When monoclinic Te$_5$Y$_2$ (P2$_1$/m, #11) is calculated with DFT (LDA), the DOS within ~0.4 eV of E$_F$ is 0.229 states/eV per atom.
We ran TPSS on orthorhombic N$_2$TaW (Pmm2, #25) and found that its DOS within ~0.4 eV of E$_F$ is 0.378 states/eV per atom.
When a Pd-for-Ni substitution (Pd$_\text{Ni}$) (next to 1 Ge, 6 Ni and 6 Si) in rhombohedral ordered NiGe$_{0.25}$Si$_{0.75}$ (R3, #146) (6.25% Pd doping) is calculated with rSCAN, the DOS within ~0.4 eV of E$_F$ is 0.363 states/eV per atom.
We ran DFT-PBE on the neutral Ga vacancy (V$_\text{Ga}$) in rhombohedral Al$_5$Ga$_2$ (R$\bar{3}$m, #166) (supercell size: 28 atoms) and found that its DOS within ~0.4 eV of E$_F$ is 0.411 states/eV per atom.
We ran DFT-PBEsol on Ba substituting for Th in ThAu (Cmcm) (1 in 12) and found that its DOS within ~0.4 eV of E$_F$ is 1.015 states/eV per atom.
When Pb substituting for Bi in BiTaN2S (P-6m2) (25% Pb) is calculated with DFT (r2SCAN), the DOS within ~0.4 eV of E$_F$ is 0.219 states/eV per atom.
When I substituting for Te (next to 1 Ag, 1 Al and 2 Cd) in AgCd2AlTe4 (Pmm2) (1 in 16) is calculated with r2SCAN+D3(BJ)-ATM, the DOS within ~0.4 eV of E$_F$ is 0.084 states/eV per atom.
When a neutral W-on-Mo antisite defect (W$_\text{Mo}$) in monoclinic Mo$_2$Pt$_6$W (C2/m, #12) (supercell size: 27 atoms) is calculated with DFT-PBEsol, the DOS within ~0.4 eV of E$_F$ is 0.545 states/eV per atom.
When the neutral Ti vacancy (V$_\text{Ti}$) (5-fold site) in tetragonal Ba$_2$O$_8$Ti$_3$Y (P4/mmm, #123) (supercell size: 28 atoms) is calculated with DFT-PBE, the DOS within ~0.4 eV of E$_F$ is 0.277 states/eV per atom.
We ran DFT-PBEsol on orthorhombic CNNb$_2$ (Pmmn, #59) and found that its DOS within ~0.4 eV of E$_F$ is 0.409 states/eV per atom.
We ran r2SCAN+SOC on the neutral Pt vacancy (V$_\text{Pt}$) (next to 12 Pt) in rhombohedral OsPt$_4$ (R$\bar{3}$m, #166) (supercell size: 35 atoms) and found that its DOS within ~0.4 eV of E$_F$ is 1.066 states/eV per atom.
We ran DFT-PBEsol on V3MoO6 (R3) and found that its DOS within ~0.4 eV of E$_F$ is 0.475 states/eV per atom, its spin polarisation of the electronic states near the Fermi level is 13.59 % and its largest single-site spin moment (m$_{max}$) is 1.224 μB.
When monoclinic FeNb$_2$NiS$_2$ (Pm, #6) is calculated with DFT-PBE (remark: doubtful), the DOS within ~0.4 eV of E$_F$ is 0.426 states/eV per atom.
When a neutral C interstitial in Ti4TeS3 (P-6m2) (32-atom cell) is calculated with SCAN, the DOS within ~0.4 eV of E$_F$ is 0.691 states/eV per atom.
We ran PBE+D3(BJ) on a neutral Sn-on-Te antisite (next to 2 Hf and 1 Sn) in HfSnSe2Te2 (Pm) (24-atom cell) (remark: doubtful: the average over energy may be far from the value at the Fermi level itself, and can even change the other way) and found that its DOS within ~0.4 eV of E$_F$ is 0.263 states/eV per atom.
We ran DFT-PBEsol on orthorhombic CoNiSi$_2$ (Pmc2$_1$, #26) and found that its DOS within ~0.4 eV of E$_F$ is 0.340 states/eV per atom.